Computed values

crystal	symmetry	system	functional	remark	result
monoclinic Mn2SCl2	C2/m, No. 12	neutral Mn monovacancy, 30 atoms per supercell	r2SCAN+rVV10	-	calculated largest gap near EF 1.113 eV; calculated HOMO-LUMO gap 0.212 eV
triclinic SbBrCl3	P1, No. 1	S-for-Br substitution (site 1 of 2), 1 out of 6	HSE06+D3(BJ)	-	calculated HOMO-LUMO gap 1.968 eV; cell spin magnetic moment 1 μB; maximum local spin moment 0.659 μB
HgPb2Br4	C2/m	(001) surface, 21.7 Å film	r2SCAN meta-GGA	-	surface energy 0.17 J/m2
Y3Ta6ON11	Cm	middle pair	r2SCAN+rVV10+SOC	doubtful: it includes the strain energy of another functional's geometry	pair binding energy (negative = bound) 0.015 eV
rhombohedral Lu8C3N	R-3m, No. 166	-	r2SCAN meta-GGA	-	crystal density 10.06 g/cm^3; average nearest-neighbor distance ⟨dNN⟩ 2.389 angstrom; cell parameter a 6.928 angstrom; lattice constant c 17.28 angstrom; average distance d_avg from Lu to the 3 nearest atoms 2.391 angstrom
tetragonal Cd5S2Se3	I-4m2, No. 119	neutral Cd self-interstitial, 30 atoms per supercell	HSE06 hybrid DFT	-	calculated largest gap near EF 0.700 eV; calculated HOMO-LUMO gap 0.000 eV
tetragonal Fe4LuGe2	P42/mnm, No. 136	(100) surface plane, 3.5 Å thick layer	GGA-PBEsol	-	average nearest-neighbor distance ⟨dNN⟩ 2.292 angstrom; film thickness (nucleus to nucleus) 2.934 angstrom; minimum interatomic distance 2.138 angstrom
orthorhombic ZnCd2SeTe2	Cmc21, No. 36	(010) surface plane, 7.6 Å thick layer	WC	-	electron affinity 3.93 eV